intermetallic MgFePd6 (Cmmm) / PET-OMat-S (machine-learned potential) / Voigt–Reuss–Hill shear modulus: 49.58 GPa / polycrystalline Young's modulus (Hill): 132.2 GPa / maximum phonon frequency at Γ (simulation cell): 258.7 cm-1 / ΔE relative to the I4mm configuration: 4.547 meV/atom / isotropic Poisson ratio (VRH): 0.333 / speed of sound (longitudinal, polycrystalline): 4.478 km s⁻¹